Calculated properties

Formula, Symmetry, System, Functional, Work function [eV]
hafnium nickel silicide HfNiSi₂, P4/nmm, "(111) surface, no spin", r²SCAN, 4.4